Formula  Symmetry  System  Method  Remark  Result
otherwise clean Ge(001)-2×1  -  reaction AsHC(CH3)3* → AsH* + H* + CH2C(CH3)2(g) (β-hydride elimination; the group's β H atom goes to a surface Ge atom that is two bonds from its site) at the two atoms of one dimer (Ge-AsHC(CH3)3 and Ge-H), 2.56 nm² cell  RPBE//r²SCAN+rVV10  not checked against measurements; a lower path may exist  forward activation energy 2.10 eV; reverse activation energy from the adsorbed products 1.47 eV
oxidation by H₂O₂ in water of the Si-C bond of SiF₃-CH₂SiH₃, a molecular model of SiC or SiCO  -  multistep oxidation in 1 M etchant with 3 extra explicit solvent waters  r²SCAN-D4/SMD//B3LYP-D4  this method missed its lab check  G(reactant complex) − G(separated reactants) at 25 °C 30.6 kJ/mol; ΔGIM relative to the sum of the isolated reactants (adduct intermediate, T = 25 °C) 38.4 kJ/mol; Gibbs energy of the second transition state relative to the separated reactants (Si-O forms, C-O forms, Si-C breaks, O-O breaks and H transfer, 25 °C) 74.1 kJ/mol; ΔGPC relative to isolated reactants (T = 25 °C) -289.8 kJ/mol
NbN  P6̄m2  vacancy-assisted Fe migration, at a Nb lattice site with a paired Nb vacancy, rich limits bounded by the pure elements or by spontaneously forming vacancies, no competing compounds included  optB86b-vdW on r²SCAN geometries  the same calculation in r2SCAN missed its lab check; diffusion in real samples may be far faster  Q with thermal equilibrium vacancies (Nb-rich limit) 6.05 eV; Q with thermal equilibrium vacancies (N-rich limit) 3.38 eV
amorphous mixed oxide of indium, gallium and zinc in the atomic proportions 2:3:1  -  O atom (bonded to 1 In, 1 Ga and 1 Zn at 1.84 to 2.09 Å), undefected host, quenched structure no. 8  r²SCAN with semicore states  such values missed their lab check; a learned potential made the glass  oxygen-17 quadrupolar coupling C_Q 4.86 MHz